When Cu7Pt4Rh (P-3m1) is calculated with DFT-LDA, the density of states within about 0.4 eV of the Fermi level is 0.559 states/eV per atom.
When Hf3ZrCo2 (Pmc21) is calculated with DFT (PBEsol), the density of states within about 0.4 eV of the Fermi level is 0.763 states/eV per atom.
When neutral hydrogen at an interstitial site in Ni4Co3W (I4/mmm) (32-site supercell) is calculated with vdW-DF2, the density of states within about 0.4 eV of the Fermi level is 1.061 states/eV per atom, the spin polarisation near the Fermi level is -36.97 %, the net spin moment of the cell is 18.05 μB and the largest spin moment on one atom is 1.725 μB.
We ran PBEsol+SOC on NbTa7 (I4/mmm) and found that its density of states within about 0.4 eV of the Fermi level is 1.406 states/eV per atom.
When tin at the niobium position (6-fold site) in Nb3B2 (P4/mbm) (1 out of 18) is calculated with HSE06 hybrid DFT, the density of states within about 0.4 eV of the Fermi level is 0.257 states/eV per atom.
We ran optPBE-vdW on a neutral Al vacancy (next to 8 Cu) in RuNiCu8Al2 (P3m1) (36-atom cell) and found that its density of states within about 0.4 eV of the Fermi level is 0.597 states/eV per atom.
When arsenic at the cobalt position in L10 PtCo (P4/mmm) (1 out of 16) is calculated with DFT (PBEsol), the density of states within about 0.4 eV of the Fermi level is 1.129 states/eV per atom, the spin polarisation near the Fermi level is -57.36 % and the largest spin moment on one atom is 1.902 μB.
We ran rev-vdW-DF2 on 1T-ZrTe2 (P-3m1) and found that its density of states within about 0.4 eV of the Fermi level is 0.347 states/eV per atom.
We ran BEEF-vdW on Ag5Pt (C2/m) and found that its density of states within about 0.4 eV of the Fermi level is 0.317 states/eV per atom.
We ran r2SCAN meta-GGA on La5Si3O (P63/mcm) and found that its density of states within about 0.4 eV of the Fermi level is 0.528 states/eV per atom.
When neutral hydrogen at an interstitial site in Al5RhLa (P4/mmm) (28-site supercell) is calculated with r2SCAN meta-GGA, the density of states within about 0.4 eV of the Fermi level is 0.284 states/eV per atom.
We ran r2SCAN meta-GGA on antimony at the tantalum position (next to 6 C) in NbTaCN (P3m1) (1 out of 12) and found that its density of states within about 0.4 eV of the Fermi level is 0.363 states/eV per atom.